Simulation summary

When the SiC(11-20) surface (space group P3m1) (6.2 Å film) is calculated with GGA-PBE, the mean distance to the nearest neighbour is 1.718 Å, the distance between the film's outermost nuclei is 4.769 Å and the shortest distance between two atoms is 1.357 Å. We ran GGA-PBEsol on the Be2Co4GaGe(11-20) surface (space group R-3m) (3.8 Å film) and found that its mean distance to the nearest neighbour is 2.289 Å, its distance between the film's outermost nuclei is 2.530 Å and its shortest distance between two atoms is 2.225 Å. We ran GGA-PBE on the (001) surface of CsGaS2-mC16 (space group C2/c) (5.5 Å film) and found that its mean distance to the nearest neighbour is 2.557 Å, its distance between the film's outermost nuclei is 3.659 Å and its shortest distance between two atoms is 2.138 Å. When the In2Ga2As3Sb(11-20) surface (space group R3m) (10.6 Å film) is calculated with GGA-PBEsol, the mean distance to the nearest neighbour is 2.532 Å, the distance between the film's outermost nuclei is 9.198 Å and the shortest distance between two atoms is 2.419 Å. We ran GGA-PBE on a free-standing 2D crystal of BP and found that its mean distance to the nearest neighbour is 1.855 Å, its height between the outermost atoms is 0.000 Å and its mean distance from P to its 3 nearest neighbours is 1.855 Å. When the CoAgSn2(010) surface (space group Pmn2_1) (20.7 Å film) is calculated with GGA-PBE, the mean distance to the nearest neighbour is 2.657 Å, the distance between the film's outermost nuclei is 20.33 Å and the shortest distance between two atoms is 2.575 Å. When the RhCo(11-20) surface (space group P-6m2) (5.3 Å film) is calculated with GGA-PBE, the mean distance to the nearest neighbour is 2.472 Å, the distance between the film's outermost nuclei is 4.032 Å and the shortest distance between two atoms is 2.420 Å. When the SrZn2Ag(110) surface (space group P4/mmm) (7.3 Å film) is calculated with GGA-PBEsol, the mean distance to the nearest neighbour is 2.794 Å, the distance between the film's outermost nuclei is 5.795 Å and the shortest distance between two atoms is 2.553 Å. We ran GGA-PBE on the rhombohedral BiAlO3(11-20) surface (space group R3c) (10.8 Å film) and found that its mean distance to the nearest neighbour is 1.943 Å, its distance between the film's outermost nuclei is 10.27 Å and its shortest distance between two atoms is 1.790 Å. When the orthorhombic Mo2NiB2(010) surface (9.0 Å film) is calculated with LDA, the mean distance to the nearest neighbour is 2.019 Å, the distance between the film's outermost nuclei is 8.134 Å and the shortest distance between two atoms is 1.710 Å. We ran PBE+D3(BJ) on a sheet of VS2 (space group P-3m1) (3 layers) and found that its mean distance to the nearest neighbour is 2.332 Å, its height between the outermost atoms is 14.17 Å and its mean spacing of the layers is 5.608 Å. When the (0001) surface of trigonal Te (space group P3121) (11.9 Å film) is calculated with LDA, the mean distance to the nearest neighbour is 3.039 Å, the distance between the film's outermost nuclei is 9.467 Å and the shortest distance between two atoms is 3.037 Å. We ran GGA-PBEsol on the MgSiO3(100) surface (space group C2/m) (10.3 Å film) and found that its mean distance to the nearest neighbour is 1.773 Å, its distance between the film's outermost nuclei is 9.223 Å and its shortest distance between two atoms is 1.623 Å. When a (100) film of WO2 (about 10 Å thick, with Se for the outermost O) is calculated with GGA-PBEsol, the mean distance to the nearest neighbour is 2.039 Å, the height between the outermost atoms is 11.55 Å and the distance from a replaced site to the nearest atom of the rest of the film is 2.494 Å. When the (100) surface of Sc2InN3 (space group C2/m) (14.2 Å film) is calculated with LDA, the mean distance to the nearest neighbour is 2.174 Å, the distance between the film's outermost nuclei is 12.63 Å and the shortest distance between two atoms is 2.098 Å. When the HgZnSeTe(11-20) surface (space group P3m1) (8.5 Å film) is calculated with r²SCAN, the mean distance to the nearest neighbour is 2.541 Å, the distance between the film's outermost nuclei is 7.512 Å and the shortest distance between two atoms is 2.403 Å. When a free-standing 2D crystal of 3R-MoS2 (2 layers) is calculated with r2SCAN+D3(BJ), the mean distance to the nearest neighbour is 2.401 Å, the height between the outermost atoms is 9.279 Å and the mean spacing of the layers is 6.171 Å. We ran r²SCAN on the ZnSiN2(11-20) surface (space group P3m1) (9.1 Å film) and found that its mean distance to the nearest neighbour is 1.758 Å, its distance between the film's outermost nuclei is 8.253 Å and its shortest distance between two atoms is 1.627 Å. When a sheet of NbSnS4 (space group P2/m) (2 layers) is calculated with PBE+D3(BJ), the mean distance to the nearest neighbour is 2.476 Å, the height between the outermost atoms is 8.608 Å and the mean spacing of the layers is 5.642 Å. When the (100) surface of SnPbSeTe (space group P4/nmm) (6.6 Å film) is calculated with r²SCAN, the mean distance to the nearest neighbour is 2.808 Å, the distance between the film's outermost nuclei is 4.383 Å and the shortest distance between two atoms is 2.534 Å. When the (101) surface of NaBi (space group P4/mmm) (11.3 Å film) is calculated with GGA-PBE, the mean distance to the nearest neighbour is 3.295 Å, the distance between the film's outermost nuclei is 8.549 Å and the shortest distance between two atoms is 3.173 Å. We ran GGA-PBEsol on the Li3GaAl2O6(100) surface (space group C2/m) (8.7 Å film) and found that its mean distance to the nearest neighbour is 1.868 Å, its distance between the film's outermost nuclei is 7.212 Å and its shortest distance between two atoms is 1.690 Å. We ran GGA-PBEsol on the (111) surface of Fe (space group Fm-3m) (17.7 Å film) (remark: doubtful) and found that its mean distance to the nearest neighbour is 2.374 Å, its distance between the film's outermost nuclei is 15.60 Å and its shortest distance between two atoms is 2.338 Å. We ran PBE+D3(BJ) on a free-standing 2D crystal of MoCrO5S (space group Pm) (2 layers) (remark: doubtful) and found that its mean distance to the nearest neighbour is 1.720 Å, its height between the outermost atoms is 9.487 Å and its mean spacing of the layers is 5.172 Å.